Computed values

1. the gas-phase dissociative ionization e⁻ + C2F5CN → CF2CN + CF3⁺ + 2 e⁻, parent molecule: pentafluoropropionitrile: ωB97M-V//ωB97X-D3(BJ) thermodynamic threshold energy at 0 K 12.65 eV
2. gaseous PH(OH), name: hydrido(hydroxo)phosphorus: ωB97M-V//ωB97X-D3(BJ) P 3p component of the MO hosting the attached electron after geometry relaxation of the anion 93 %, r$_{rms}$ of the extra electron's orbital in the relaxed anion 1.7 angstrom
3. polar orthorhombic (Pca21) ZrO2 with Y on 3.12% of the cation sites and F on 1.56% of the anion sites, stress-free, one quasi-random Zr31YO63F cell, single domain, axis 1 the long one and 3 along the polarization as counted from fluorite: HSE06 (remark: not checked against measurements) elastic stiffness constant C$_{11}$ 347 GPa, elastic stiffness constant C$_{22}$ 398 GPa, elastic stiffness constant C$_{33}$ 392 GPa, elastic stiffness constant C$_{23}$ 130 GPa, elastic stiffness constant C$_{13}$ 100 GPa, elastic stiffness constant C$_{12}$ 133 GPa
4. c-silicon, substitutional Sn next to interstitial Si (Sn$_{\mathrm{Si}}$–Si$_{\mathrm{i}}$), net spin 0 μB at charge +2 and 1 μB at charge +1: HISS (remark: one charge is never the lowest (negative U)) generalized coordinate change ΔQ, charge states +2/+1 2.77 amu^½ Å, maximum displacement of any atom between the q = +2 and q = +1 geometries 0.46 angstrom
5. A-lanthanum(III) oxide, vanadium dopant on a La site: DD-RSH-CAM (remark: this method missed its lab check on levels) emission linewidth at 300 K for hole capture by the 0 charge state 0.84 eV
6. w-AlN with Zn at 6.25% of the metal sites and charge-balancing vacancies at 2.08% of the N sites, stress-free, one quasi-random Al45Zn3N47 cell: r²SCAN c-axis longitudinal acoustic velocity with piezoelectric stiffening 10.57 km s⁻¹
7. ScPt$_2$Si in #63, axes a < c < b: r2SCAN + Boltzmann transport with electron-phonon scattering (remark: this method missed its lab check on Hall coefficients for a constant mean free path; so anisotropic that a polycrystal's value can lie far from the mean) ordinary Hall effect (OHE) coefficient in a weak a-axis magnetic field at 295 K (negative for electrons) 1.54 ×10⁻¹⁰ m³/C, weak-field ordinary Hall coefficient at 295 K with the magnetic field along the b axis 4.32 ×10⁻¹⁰ m³/C, low-field ordinary Hall coeff. (295 K, B ∥ c, n-type negative) 4.24 ×10⁻¹⁰ m³/C, direction-averaged ordinary low-field Hall coefficient R$_H$ at 295 K (negative for electrons) 3.37 ×10⁻¹⁰ m³/C, μ$_{Hall}$ (295 K, e-ph scattering only, from direction-averaged quantities) 11 cm² V⁻¹ s⁻¹
8. the gas-phase ion-pair formation e⁻ + WCl5(OEt) → WCl4(OEt)⁺ + Cl⁻ + e⁻: ωB97M-V//ωB97X-D3(BJ) (remark: not checked against measurements) thermodynamic threshold energy at 0 K 6.63 eV
9. Cl substituting for Al at the Σ5 (310)[001] symmetric tilt grain boundary in θ-CuAl2, substituting for Al 0.3 Å from the boundary plane, one solute atom per 0.91 nm²: r²SCAN (remark: not checked against measurements; the solute relaxes over 1 Å off that site) bulk-to-segregation-site energy difference for the solute, substitutional in bulk CuAl$_2$ as reference (negative = exothermic segregation) -0.62 eV
10. attack by H$_2$O$_2$, with retention of its O–O bond, that ruptures the Y–O bond of an Y(OH)F(H$_2$O)-OY(OH)$_2$(H$_2$O) cluster representing Y$_2$O$_3$ in aqueous medium, 3 further explicit waters, etchant at 1 mol/L, a path on which the metal first binds the new group: ωB97M-V/C-PCM//B3LYP-D4 (remark: this method missed its lab check; the change with temperature is unreliable; the metal has fewer neighbors than in many solids, so may react far more easily than its film; the metal may hold too few waters; ωB97M-V's barriers on metals are below measured ones; forms with a further bridge, which can be much lower, were left out) log₁₀(k$_{TST}$/s⁻¹) per bond (80 °C, [etchant] = 1 M) 1.5
11. a-HfO$_2$ with an OH site density of 6.7 sites/nm², (cyclopentadienyl)tris(dimethylamido)hafnium adsorbed on a full inhibitor layer of methanethiol (bound by MeSH + OH* → CH3S* + H2O; 3.3 per nm²), 1.19 nm² cell: HSE06-D3(BJ)//r2SCAN+rVV10 (remark: not checked against measurements; one patch of a glass that a learned potential made) energy change on adsorption of the intact molecule (negative if bound) -1.22 eV
12. dissociative electron attachment to gas-phase InH$_3$ yielding InH$_2$⁻ + H: PBE0-D3(BJ)//ωB97X-D3(BJ) (remark: not checked against measurements) thermodynamic threshold energy at 0 K 1.59 eV
13. beta-Si3N4 in P63/m, Ge on Si's site, charge -1, spin 1/2, about Cs symmetry, nucleus: Ge with 4 N at 1.88 to 1.92 Å, part of the defect and with the most spin: PBEsol on HSE06 geometries (remark: this charge is never the stable one; the isotropic part lacks core polarization) ⁷³Ge Fermi contact hyperfine interaction -605 MHz, anisotropic ⁷³Ge hyperfine coupling constant b (A∥ = a + 2b) -7.12 MHz
14. wurtzite GaN in P63mc, As on N's site, net spin 1 μB at charge +1 and 0 μB at charge 0: DD-r2SCAN (remark: such values missed their lab check) full width at half maximum of the emission band at 0 K for electron capture at charge +1 0.40 eV
15. amorphous GaZnO_x (Ga/Zn = 1/5), Zn atom (bonded to 4 O at 1.96 to 2.17 Å), defect-free, quenched sample 1: r2SCAN with semicore states (remark: such values missed their lab check; a learned potential made the glass; the sign means little, as η is near 1) C_Q (e²qQ/h) of ⁶⁷Zn -15.2 MHz
16. N_O in low-density a-InGaZnO$_4$ (4.75 g/cm³), at an O site originally bonded to Ga at 1.84 Å, Ga at 2.02 Å, In at 2.25 Å, Zn at 2.35 Å, Fermi level at the conduction band minimum, against ½N2 and ½O2: HSE06 (remark: a learned potential made the glass; not checked against measurements, and a related check on crystals missed; one site in one model) defect formation energy, q = +1 5.56 eV, defect formation energy, q = -1 3.72 eV